First-principles data

At the PBEsol level, In incorporated on the Hf sublattice (InHf) (4-fold site) in tetragonal Hf<sub>3</sub>N<sub>4</sub> (I4<sub>1</sub>/amd) (1 in 12) (remark: doubtful: the moment doesn't fit the electron count, so bands are partly filled on this k-mesh) shows a net spin moment of the cell of 0.616 μB and a largest spin moment on one atom of 0.031 μB.